r²SCAN predicts that CoNi [Pmma] has an average Bader volume of Co of 10.4 Å^3 and an average Bader volume of Ni of 10.8 Å^3. r²SCAN predicts that K5Na(S2O6)2Cl2 [P4/mnc] has a mh (∥ ab) of 9.9 m₀ and a hole eff. mass (c direction) of 33 m₀. r²SCAN gives La3Ir2In3 [C2/m] an energy width ΔE of the hyperbolic window of 0.00 eV and a mean interband ε″ (800–2500 nm) of 33. r²SCAN gives K3TlY2O6 [C2/m] a calculated minimum vertical gap between the valence and conduction bands of 2.63 eV and a calculated electronic band gap Eg with SOC included of 2.55 eV. r²SCAN gives Sr2Pt3Zn6 [P-62m] a ΔHf of -0.6 eV atom⁻¹. r²SCAN predicts that Ni2SnGe [P-6m2] has a volume-normalised absorption cross-section of a small spherical particle in water over 400–700 nm of 17 μm²/μm³ and a volume-normalised absorption cross-section of a small spherical particle in water over 700–1350 nm of 5.8 μm²/μm³. r²SCAN gives YSc5Cu6 [Immm] a V/N of 18 Å³ per atom. r²SCAN gives CaCuSb [P6_3/mmc] a plasma frequency of 0.39 eV, a Fermi velocity vF (rms) of 2.75 ×10⁵ m/s, a lowest plasma frequency ωp of 0.23 eV, a maximum Drude plasma frequency of 0.44 eV and a ρλ product along the best axis of 891 ×10⁻¹⁶ Ω m². r²SCAN predicts that BaSr2LaIn4 [R-3m] has a calculated bandgap of 0.0 eV. r²SCAN gives V4NiGa [Cmmm] a worst-axis resistivity scaling figure of merit ρ0 × λ of 22.9 ×10⁻¹⁶ Ω m². r²SCAN gives LaRuIrGa2 [I-4m2] a per-atom electron population of the occupied Ir(5d) states of 8.0, a barycentre of the filled part of the Ir 5d band referenced to the Fermi energy of -2.63 eV, a per-atom electron population of the occupied Ga(4s) states of 1.1, a barycentre of the filled part of the Ga 4s band referenced to the Fermi energy of -7.09 eV, a per-atom electron population of the occupied Ga(4p) states of 2.1 and a barycentre of the filled part of the Ga 4p band referenced to the Fermi energy of -2.98 eV. r²SCAN predicts that Ca10Al6Ge9 [R-3m] has an energy above the convex hull of 0.0 meV/atom, a cohesive energy (E_coh) of 3.73 eV atom⁻¹ and a ρ of 3.46 g/cc. r2SCAN+U gives BaDy2CoO5 [Pnma] a mean Bader charge on barium atoms of 1.54 e, a mean Bader charge on dysprosium atoms of 2.14 e, a mean Bader charge on cobalt atoms of 1.26 e and a mean Bader charge on oxygen atoms of -1.41 e. r²SCAN gives Y4Al4O11 [Pm] an elastic stiffness C46 of 1.6 GPa. r²SCAN predicts that Sr2Ir3CuGa4 [P-4m2] has a calculated electronic band gap Eg with SOC included of 0.00 eV. r2SCAN+rVV10 predicts that NbPt2Se3 [P2_1/m] has an average Bader volume of Pt of 19.4 Å^3, an average Bader volume of Nb of 12.8 Å^3 and an average Bader volume of Se of 25.9 Å^3.